DFT results

YMg11Ag (space group C2/m) by r2SCAN meta-GGA → λ at the reflectance dip 730 nm, reflectivity at the dip 73 %
orthorhombic yttrium tungstate by r2SCAN meta-GGA → energy separation ΔE to the next valence band 0.00 eV